formula & symmetry & case & method & remark & result \\
\hline
tetragonal YbFCl & P4/nmm, tetragonal & at p = 3 GPa & hybrid DFT (HSE06) & doubtful: two programs disagree under PBEsol; 4f levels left out & calculated minimum direct band gap 7.266 eV \\
orthorhombic As$_{2}$TeO$_{6}$ & Aea2, orthorhombic & - & DFT (r2SCAN) & - & calculated minimum direct band gap 1.231 eV \\
GeSeTe & I212121 & - & optB86b-vdW & - & calculated minimum direct band gap 0.924 eV \\
C52H46S4 & P-1 & - & DFT-LDA & - & calculated minimum direct band gap 1.860 eV \\
monoclinic Zn$_{2}$In$_{2}$N$_{2}$SO & Pm, monoclinic & - & hybrid DFT (HSE06) & - & calculated minimum direct band gap 1.065 eV; m$_{h}$* (harmonic average over directions) 0.390 m_0 \\
cubic LiVPtHg & F$\bar{4}$3m, cubic & lattice fixed to that of LiVPtZn & DFT-LDA & - & calculated minimum direct band gap 0.558 eV \\
monoclinic InAl$_{2}$BN$_{4}$ & P2/m, monoclinic & - & r²SCAN0 & - & calculated minimum direct band gap 3.718 eV \\
monoclinic Cs$_{2}$PbF$_{2}$Br$_{4}$ & C2/m, monoclinic & - & DFT (r2SCAN) & - & calculated minimum direct band gap 1.401 eV \\